[r2SCAN+rVV10] TiO₂ (structure type: anatase), (001) epitaxial film at a biaxial misfit strain of -2%, I41/amd phase (remark: not checked against measurements): strain energy relative to the stress-free cell = 25.5 meV per formula unit, mean in-plane stress (positive if tensile) = -5.9 GPa